Computed values

According to MACE-MPA-0 (machine-learned potential), Ni-site Ge in L12 SnNi3 [Pm-3m] (substitution level 1/24) has a substitution energy of 0.68 eV.

At the PBEsol level, the (0001) surface of YBiO3 [R-3] (19.7 Å film) shows a VBM depth below vacuum of 6.22 eV.

According to rMS-RPBEl, Hf2IrSi2 [P4/mbm] has an optical reflectivity at a wavelength of 589 nm of 49.38 %, an index of refraction at 589 nm of 4.522, an extinction coefficient at 589 nm of 2.289, an index of refraction at 193 nm of 2.368 and an extinction coefficient at 193 nm of 2.468.

At the PBEsol level, monoclinic Zn2Si2PSbAs2 [C2] shows a hole effective mass m_h* harmonically averaged over directions of 0.152 m_0, a Hill-averaged shear modulus G_H of 42.66 GPa, a Young's modulus (Voigt–Reuss–Hill average) of 107.2 GPa, a highest Γ-point phonon frequency of the simulation cell of 449.0 1/cm, an enthalpy of mixing ΔH_mix from the C2 end members Zn2Si2PAs3 and Zn2Si2PSb3 of 8.899 meV atom⁻¹ and a ν_H of 0.256.

At the PBEsol level, triclinic CdZn5B2P2O14 [P1] shows a m_e* of 0.44 m_0.

At the PBEsol level, a (100) slab of orthorhombic GaInBSb3 [Imm2] (thickness t = 6.2 Å) shows a density of states within about 0.2 eV of the Fermi energy of 0.185 states/eV per atom.

At the PBEsol level, the (110) surface of Sc2Cu2Sn [Cmmm] (11.9 Å film) shows an E_surf of 1.63 J/m².

According to rev-vdW-DF2, Sn-site Si in tetragonal SnRh5YP2 [P4/mmm] (substitution level 1/4) has a density of states within about 0.4 eV of the Fermi energy of 0.399 states/eV per atom.